First-principles data

Compound  Space group  Case  Functional  Result
MgCdSSe  P3m1  -1.5% biaxial strain in the (0001) plane  r²SCAN  E(ε) − E(0) 3.567 meV atom⁻¹; mean biaxial stress (tension positive) -1.406 GPa
Mg₂PbS₃  P3̄m1  -  PET-MAD-S 1.6 (machine-learned potential)  shear modulus (VRH average) 43.07 GPa; Young's modulus (Voigt–Reuss–Hill average) 107.1 GPa; elastic modulus C11 118.2 GPa; elastic modulus C12 40.92 GPa; elastic modulus C13 42.78 GPa; elastic modulus C33 137.8 GPa
Pb3Sn2Se2Te3  R3m  -  r²SCAN  volume per atom 31.6 Å^3/atom
KLi₂Bi  Pmmn  -  PBEsol+D3  volume per atom 27.2 Å^3/atom
fluorite-type CoSi₂  Fm3̄m  +6.75% shear strain between [110] and [001]  PET-OMat-S (machine-learned potential)  minimum optical phonon frequency ω_min at the Γ point (imaginary modes negative) 301.3 cm⁻¹
RuGa₂Al₆  P6̄2m  -  r²SCAN  formation energy from the elements -0.21 eV/atom
VRuPt₂  P4/mmm  -  PBEsol+DMFT  largest persistent d-electron local moment in the paramagnet 0.474 Bohr magnetons; largest instantaneous d-shell magnetic moment 1.904 Bohr magnetons; quasiparticle mass enhancement 1/Z 1.326
Cs₃TlF₄  R3m  +2% biaxial strain in the (0001) plane, other dimensions held  G0W0+BSE  exciton binding energy (lowest direct state) 1.661 eV; lowest optically allowed excitonic transition energy 5.644 eV; n at 589 nm including e–h interaction 1.642